Calculated properties

gas-phase reaction As(OMe)3 + H2O → As(OH)(OMe)2 + MeOH by transition-state theory on r2SCAN-D4//PBE0-D3(BJ) (remark: not checked against measurements; the barrier from the reactants' complex may be much higher) => base-10 logarithm of the per-molecule reaction rate in s⁻¹ at 200 °C and p(co-reactant) = 100 Pa -7.6, base-10 logarithm of the per-molecule reaction rate in s⁻¹ at 300 °C and p(co-reactant) = 100 Pa -5.9, base-10 logarithm of the per-molecule reaction rate in s⁻¹ at 400 °C and p(co-reactant) = 100 Pa -4.7
the gas-phase reaction WMe6 + H2O → WMe5(OH) + CH4 by transition-state theory on ωB97M-V//PBE0-D3(BJ) (remark: not checked against measurements; the barrier from the reactants' complex may be much higher) => base-10 logarithm of the per-molecule reaction rate in s⁻¹ at 200 °C and p(co-reactant) = 100 Pa -3.1, base-10 logarithm of the per-molecule reaction rate in s⁻¹ at 300 °C and p(co-reactant) = 100 Pa -2.2, base-10 logarithm of the per-molecule reaction rate in s⁻¹ at 400 °C and p(co-reactant) = 100 Pa -1.6
gas-phase reaction PF3 + NH3 → PF2(NH2) + HF by transition-state theory on r2SCAN-D4//PBE0-D3(BJ) (remark: not checked against measurements; the barrier from the reactants' complex may be much higher) => base-10 logarithm of the per-molecule reaction rate in s⁻¹ at 200 °C and p(co-reactant) = 100 Pa -8.2, base-10 logarithm of the per-molecule reaction rate in s⁻¹ at 300 °C and p(co-reactant) = 100 Pa -6.2, base-10 logarithm of the per-molecule reaction rate in s⁻¹ at 400 °C and p(co-reactant) = 100 Pa -4.9
gas-phase reaction HfI4 + NH3 → HfI3(NH2) + HI by transition-state theory on PBE0-D3(BJ) (remark: not checked against measurements; the saddle lies below the separated products; the barrier from the reactants' complex may be much higher) => base-10 logarithm of the per-molecule reaction rate in s⁻¹ at 200 °C and p(co-reactant) = 100 Pa -3.2, base-10 logarithm of the per-molecule reaction rate in s⁻¹ at 300 °C and p(co-reactant) = 100 Pa -2.0, base-10 logarithm of the per-molecule reaction rate in s⁻¹ at 400 °C and p(co-reactant) = 100 Pa -1.2
gas-phase reaction W(OiPr)6 + H2O → W(OH)(OiPr)5 + iPrOH by transition-state theory on r2SCAN-D4//PBE0-D3(BJ) (remark: not checked against measurements; the barrier from the reactants' complex may be much higher) => base-10 logarithm of the per-molecule reaction rate in s⁻¹ at 200 °C and p(co-reactant) = 100 Pa -7.4, base-10 logarithm of the per-molecule reaction rate in s⁻¹ at 300 °C and p(co-reactant) = 100 Pa -5.7, base-10 logarithm of the per-molecule reaction rate in s⁻¹ at 400 °C and p(co-reactant) = 100 Pa -4.6
the gas-phase reaction SiH2(NMe2)2 + NH3 → SiH2(NH2)(NMe2) + HNMe2 by transition-state theory on ωB97M(2)//PBE0-D3(BJ) (remark: not checked against measurements; the barrier from the reactants' complex may be much higher) => base-10 logarithm of the per-molecule reaction rate in s⁻¹ at 200 °C and p(co-reactant) = 100 Pa -10.6, base-10 logarithm of the per-molecule reaction rate in s⁻¹ at 300 °C and p(co-reactant) = 100 Pa -8.4, base-10 logarithm of the per-molecule reaction rate in s⁻¹ at 400 °C and p(co-reactant) = 100 Pa -6.9
the gas-phase reaction MoCpMe(CO)3 + NH3 → MoMe(NH2)(CO)3 + CpH by transition-state theory on ωB97M(2)//PBE0-D3(BJ) (remark: not checked against measurements; the saddle lies below the separated products; the barrier from the reactants' complex may be much higher) => base-10 logarithm of the per-molecule reaction rate in s⁻¹ at 200 °C and p(co-reactant) = 100 Pa -23.2, base-10 logarithm of the per-molecule reaction rate in s⁻¹ at 300 °C and p(co-reactant) = 100 Pa -18.6, base-10 logarithm of the per-molecule reaction rate in s⁻¹ at 400 °C and p(co-reactant) = 100 Pa -15.4
gas-phase reaction Mg(OiPr)2 + NH3 → Mg(NH2)(OiPr) + iPrOH by transition-state theory on r2SCAN-D4//PBE0-D3(BJ) (remark: not checked against measurements; the saddle lies below the separated products; the reactants first form a complex; the barrier from the reactants' complex may be much higher) => base-10 logarithm of the per-molecule reaction rate in s⁻¹ at 200 °C and p(co-reactant) = 100 Pa 2.1, base-10 logarithm of the per-molecule reaction rate in s⁻¹ at 300 °C and p(co-reactant) = 100 Pa 3.3, base-10 logarithm of the per-molecule reaction rate in s⁻¹ at 400 °C and p(co-reactant) = 100 Pa 4.2